SiO2(101) (α-cristobalite, 4.9 single silanols/nm²), band of the Si-O stretch of OH bonded to Si (mixed with the motion of the slab's own bonds; the higher in wavenumber of 2 such; one mode per cell) at the reacting site after the step Mg-O-H* + HfCl4 → Mg-O-HfCl3* + HCl (earlier: MgCp2 binds at O-H and loses Cp as CpH, then H2O replaces the grafted group's Cp with OH, releasing CpH), computational cell 1.6 nm² in area by rev-vdW-DF2 (remark: such values missed their lab check in r2SCAN+rVV10; the product may have lower forms) -> ν̃_harm 962 cm⁻¹
H2O adsorbed on Mo(110) precovered with 1.7 PhEt per nm², 1.75 nm² cell, PhEt: ethylbenzene by optB88-vdW//rev-vdW-DF2 (remark: the same calculation in rev-vdW-DF2 missed its lab check on clean surfaces; the search may have missed a lower arrangement of the layer) -> E_ads (negative if bound) -0.58 eV
P21/c-phase Hf0.5Zr0.5O2 doped with strontium (3.12% of cations), with oxygen vacancies on 1.56% of oxygen sites for charge compensation and on another 1.56% without compensation, zero external stress, random alloy modelled by one Zr16Hf15SrO62 SQS by r2SCAN+rVV10 (remark: not checked against measurements) -> mean static dielectric constant at fixed strain 18.7, ⟨ε_∞⟩ 4.90, lowest principal static dielectric constant at constant strain 15.3, second-largest principal static permittivity at constant strain 19.7, largest principal low-frequency dielectric constant, clamped (fixed strain) 21.1
amorphous Ga-Zn oxide (Ga:Zn = 1:2), O atom (neighbours Ga at 1.84 Å (which has 4 O), Zn at 1.91 Å (3 O), Zn at 1.92 Å (4 O); 3.41 Å from the defect) at an O vacancy (charge +2; the missing O was bonded to 1 Ga and 3 Zn; nearest metals Zn at 2.3 Å, Zn at 2.8 Å, Zn at 3.3 Å, Zn at 3.3 Å and Zn at 3.6 Å) by DFT-r2SCAN (remark: not checked against measurements; a learned potential made the glass; includes a lasting rearrangement of the glass; without the cell's charged background, about 0.2 eV higher per unit of positive charge; with the core hole its sign may differ) -> initial-state ΔBE(O 1s) vs. the O mean in the defect-free film 0.28 eV, O 1s binding energy shift in the initial-state approximation, relative to the same atom without the defect 0.59 eV
Si(100)-(2×1) with the dangling bond of each dimer atom saturated by H, band of the bend of SiH bonded to three Si (4 modes per cell) at the reacting site before the step Si-H* + HfCp(NMe2)3 → Si-Hf(C5H5)(NMe2)2* + HNMe2, computational cell 1.2 nm² in area by r2SCAN+rVV10 (remark: not checked against measurements) -> out-of-plane IR intensity per cell 0.5 km/mol
6-layer stack of MoS2 in AbA BcB CaC AbA CaC AbA stacking, stacking listed bottom to top, anions in uppercase by r2SCAN+rVV10 (remark: not checked against measurements) -> share of the VBM partial charge density in layer 6 from the bottom 5 %, K-point conduction-band minimum (CBM) measured from the upper-surface vacuum level -4.550 eV, layer 1 character of the conduction-band minimum (bottom layer = 1) 100 %, layer 2 character of the conduction-band minimum (bottom layer = 1) 0.00 %, layer 3 character of the conduction-band minimum (bottom layer = 1) 0.00 %, layer 4 character of the conduction-band minimum (bottom layer = 1) 0.00 %
amorphous In-Ga-Zn oxide (In:Ga:Zn = 3:1:1), O atom (bonded to 1 In, 1 Ga and 1 Zn; 2.36 Å from the defect) at interstitial H (charge -1; as a hydroxyl; nearest metals Ga at 2.5 Å, In at 2.6 Å, In at 2.7 Å, Zn at 2.8 Å and In at 2.8 Å) by HSE06 on r2SCAN geometries (remark: such values missed their lab check; a learned potential made the glass; it may ionize in a larger cell; metals trap two of the electrons, and in HSE06 such forms are almost never as stable as charge +1) -> ¹⁷O quadrupolar coupling constant C_Q 5.56 MHz
ruthenium in #225, [110] tensile deformation with full transverse and shear relaxation by DFT-PBEsol (remark: past the first instability in r2SCAN) -> true stress in tension at 5% strain 21.6 GPa, true stress in tension at 7.5% strain 29.7 GPa, true stress in tension at 10% strain 35.5 GPa, true stress in tension at 12.5% strain 39.4 GPa, true stress in tension at 15% strain 40.9 GPa, true stress in tension at 16.2% strain 40.8 GPa
F on N's site with added H near the interface of Al2O3 on GaN(0001), interface 1 (Al2O3 on Ga-polar GaN(0001)), 6.2 Å into the GaN by DFT-HSE06 (remark: one site in one model; its depth differs with its charge) -> net magnetic moment (spin only) in charge state +2 1 μB, highest Hirshfeld atomic spin density, on Ga, q = +2 0.35 μB
a-InGaZnO4 (cooling rate 3 K/ps), O atom (bonded to 3 In and 1 Zn at 1.96 to 2.50 Å), defect-free, melt-quenched sample 6 by HSE06 on r2SCAN geometries (remark: such values missed their lab check; a learned potential made the glass) -> ¹⁷O quadrupolar coupling constant C_Q -2.82 MHz
amorphous MgSiO3, one triplet O2 molecule, at one cell's bottleneck, in a ring of 3 Mg, 2 Si and 5 O atoms, centred 1.54 Å from the nearest atom of the undisturbed glass, closest contact O to Mg 1.97 Å, at the transition state by r2SCAN+rVV10 (remark: a learned potential made the glass; bonds of the glass change; the search can miss sites where the gas takes an electron or reacts; the gas is partly an ion, which semilocal DFT favours; a lower path may be missing) -> harmonic vibrational frequency of the guest's highest mode with the glass atoms frozen 1350 cm⁻¹, ω_harm of the guest (2nd highest mode, fixed host) 480 cm⁻¹, harmonic vibrational frequency of the guest's 3rd highest mode with the glass atoms frozen 430 cm⁻¹, guest harm. vib. freq. (4th highest, glass fixed) 270 cm⁻¹, guest harm. vib. freq. (5th highest, glass fixed) 240 cm⁻¹
interstitial O in the Al2O3/Ge(001) interface region, 1.5 Å into the Ge from interface 2, the lower (001) face of Ge against Al2O3, bonded to 2 Ge at charge 0, bonded to 1 Al + 2 Ge at charge -2 by DFT-r2SCAN (remark: one site in one model; shallow levels aren't counted) -> charge state of lowest formation energy over the whole Ge band gap 0.00 e